Calculated properties

Ni(CH2CHCH2)Cp adsorbed on Ni-terminated δ-Ni2Si(100) (axes b < a < c) precovered with 2.9 N(CH3)2 per nm², 1.05 nm² cell / rev-vdW-DF2 / d(Ni_ads–Si_surf), shortest: 2.29 Å / shortest Ni(adsorbate)–Ni(surface) bond length: 2.58 Å / d(C_ads–Ni_surf), shortest: 2.06 Å / longest carbon-carbon bond length in the adsorbate: 1.48 Å / largest Ni-C bond length inside the adsorbate: 2.03 Å